{"compound": "LiTiRuP", "space_group": "F-43m", "method": "r²SCAN", "formation energy [eV/atom]": -0.8}